K (100) [Im$\bar{3}$m] on top of GaP (100) [F$\bar{4}$3m], lattice match 2 by r2SCAN+rVV10 with HSE06 band edges (remark: this method failed a lab check: a barrier's change between two metals on one substrate) -> electron Schottky barrier 1.03 eV, hole Schottky barrier 1.18 eV
Au(111) on ZrSiO4(100) (zircon structure) by r2SCAN+rVV10 with HSE06 band edges -> electron Schottky barrier 2.36 eV
ditungsten trinitride (space group C2/m) by r2SCAN -> ρ 12.54 g/cm³, atomisation energy per atom 6.45 eV/atom, density of states at the Fermi level 0.022 per eV per atom
Pt (111) [Fm$\bar{3}$m] deposited on Mo$_3$Ga (110) [Pm$\bar{3}$n], lattice match 2 by r2SCAN+rVV10 -> W$_{sep}$ 5.51 J/m², shortest distance across the interface 2.56 Å, contact potential difference Φ(Pt) − Φ(Mo$_3$Ga) 1.89 eV
BaPd (010) [Cmcm] deposited on K$_2$S (111) [Fm$\bar{3}$m] by r2SCAN+rVV10 (remark: this method failed a lab check: work of separation) -> W$_{sep}$ 0.384 J/m²
Hf on In2AsP(110) by r2SCAN with HSE06 band edges (remark: this method failed a lab check: a barrier's change between two contacts on one III–V crystal; this method failed a lab check: a barrier's change between two nitrides or other such compounds on Si or Ge) -> electron Schottky barrier 0.0291 eV, hole Schottky barrier 0.722 eV
CrSBr (001) [Pmmn] deposited on InP (110) [F$\bar{4}$3m] by r2SCAN+rVV10 with HSE06 band edges -> ΔE$_v$ (CrSBr relative to InP) -1.06 eV, ΔE$_c$ (CrSBr relative to InP) -0.708 eV
MoSe$_2$ (0001) [P6$_3$/mmc] deposited on BaWO$_4$ (001) [I4$_1$/a] by r2SCAN+rVV10 with HSE06 band edges -> ΔE$_v$ (MoSe$_2$ relative to BaWO$_4$) 2.68 eV, ΔE$_c$ (MoSe$_2$ relative to BaWO$_4$) -2.14 eV
Pt (111) [Fm$\bar{3}$m] deposited on Ca$_2$Ge (001) [Pnma] by r2SCAN+rVV10 (remark: this method failed a lab check: work of separation) -> W$_{sep}$ 2.98 J/m²
SnO$_2$ (100) [P4$_2$/mnm] deposited on KErS$_2$ (10$\bar{1}$1) [R$\bar{3}$m] by r2SCAN+rVV10 with HSE06 band edges (remark: 4f levels left out) -> ΔE$_v$ (SnO$_2$ relative to KErS$_2$) -1.82 eV, ΔE$_c$ (SnO$_2$ relative to KErS$_2$) -2.17 eV
Im-3m Cr(100) on I-42d AgInTe2(001) by r2SCAN+rVV10 with HSE06 band edges (remark: this method failed a lab check: a barrier's change between two metals on one substrate) -> electron Schottky barrier 0.423 eV, hole Schottky barrier 0.374 eV
P-3m1 MgI2(0001) on Fm-3m Mg2Sn(111) by r2SCAN+rVV10 -> W$_{sep}$ 0.203 J/m², shortest distance across the interface 3.46 Å, interface dipole -0.424 eV
Pmmn RuB2(110) on Im-3 IrP3(110) by r2SCAN+rVV10 -> shortest distance across the interface 1.98 Å, interface dipole 0.775 eV
Ir$_3$Si (101) [I4/mcm] deposited on Ru (0001) [P6$_3$/mmc] by r2SCAN+rVV10 -> W$_{sep}$ 5.48 J/m², shortest distance across the interface 2.54 Å, contact potential difference Φ(Ir$_3$Si) − Φ(Ru) 0.00213 eV
Cu$_2$HgSiS$_4$ (010) [Pmn2$_1$] deposited on CaPtO$_3$ (010) [Cmcm] by r2SCAN+rVV10 -> shortest distance across the interface 2.86 Å, interface dipole 3.09 eV
Fm-3m VN(100) on Pmc21 ScAlN2(100) [wurtzite (11-20)] by r2SCAN+rVV10 (remark: this method failed a lab check: work of separation) -> W$_{sep}$ 1.79 J/m²